First-principles data

When the recoil ejection of SiCl from the surface of Si(100)-(2×1), with one H on each dimer atom, then modified (H replaced by Cl: 5.1 per nm²) (kick along the outward normal to the group SiCl as a whole, which has 3 Si-Si bonds to the surface and whose Si lies 1.93 Å below the highest atom, 1.18 nm² cell at 0 K) is calculated with r2SCAN+rVV10 on r2SCAN geometries (remark: the same calculation in r2SCAN missed its lab check on differences between elements' cohesive energies), the energy cost of removing a neutral SiCl group with both fragment and surface held rigid is 6.51 eV. We ran HSE06 on r2SCAN geometries on the recoil ejection of Cl from the surface of chlorinated monoclinic HfO2(-111), with 2.3 terminal Cl and 6.9 bridging Cl per nm² (kick 25° from the outward normal at a random open azimuth to the Cl atom, which has 1 Cl-Hf bond to the surface and is outermost, 1.31 nm² cell at 0 K) (remark: not checked against measurements) and found that its unrelaxed removal energy of neutral Cl (all atoms fixed) is 5.23 eV. When the recoil ejection of O from the surface of α-quartz SiO2(0001) with 9.7 geminal silanols per nm² (primary knock-on atom O, 1.51 Å deeper than the outermost atom, 2 O–Si bonds to the slab, directed along the normal toward vacuum, 1.44 nm² cell, 0 K) is calculated with HSE06 on r2SCAN geometries (remark: not checked against measurements), the unrelaxed removal energy of neutral O (all atoms fixed) is 9.33 eV. We ran r2SCAN+rVV10 on r2SCAN geometries on the recoil ejection of N from the surface of bare TiN(100) (kick 25° from the outward normal at a random open azimuth to the N atom, which has 5 N-Ti bonds to the surface and is outermost, 0.71 nm² cell at 0 K) (remark: not checked against measurements) and found that its unrelaxed removal energy of neutral N (all atoms fixed) is 8.49 eV.